Simulation summary

Sr2In2Al (C2/m, #12), (100)-oriented surface, film thickness 10.4 Å | DFT-PBEsol | DOS near EF (about ±0.2 eV) 0.902 states/eV per atom
Zr2ZnN (R-3m, #166), (11-20)-oriented surface, film thickness 4.9 Å | DFT-r2SCAN | DOS near EF (about ±0.2 eV) 0.557 states/eV per atom
HgPF6Br (P1) | PET-MAD-S 1.6+D3(BJ) (machine-learned potential) | lowest q = 0 optical phonon frequency ν_opt (minus sign if imaginary) 32.48 1/cm
Lu2Si2O7 (C2/m), Hf substituting for Lu, 1 in 6 | DFT-r2SCAN (remark: doubtful) | energy of substitution 2.79 eV
HfV3O8 (Pmmm, #47), Fe_V center (site 1 of 3), 1 out of 9 | r2SCAN+rVV10 (remark: doubtful: it includes the strain energy of another functional's geometry) | energy of substitution 3.28 eV
Cs2HfCl5I (I4mm) | DFT (LDA) | reciprocal of the direction-averaged inverse hole effective mass 0.956 m₀
ordered In0.5Ga0.5Se (P-6m2, #187), Sn_Ga center (next to 1 In and 3 Se), 1 out of 12 | HSE06+D3(BJ) (remark: doubtful) | theoretical largest spacing between adjacent energy levels near the Fermi level 0.454 eV | net spin magnetic moment per cell 1 Bohr magnetons
Mg5STeSe3 (Cm, #8) | PET-MAD-S 1.6 (machine-learned potential) | bulk modulus 46 GPa
ScAu5 (C2/m, #12), (010)-oriented surface, film thickness 8.1 Å | DFT-PBEsol | surface energy σ 1.35 J/m^2
matlockite-type BaFCl (P4/nmm, #129), neutral Ba_i center, 24-atom supercell, referenced to the pure elements | DFT-r2SCAN (remark: doubtful) | defect formation enthalpy ΔHf 5.87 eV
In7GaP7As (Pm, #6), neutral Va_In center (site 4 of 7), 32-atom host supercell | DFT-PBEsol | theoretical largest spacing between adjacent energy levels near the Fermi level 0.390 eV | theoretical gap between the highest occupied and lowest unoccupied levels 0.000 eV
CaLa4Te5 (I4/mmm, #139) | MS-PBEl | DOS near EF (about ±0.4 eV) 0.577 states/eV per atom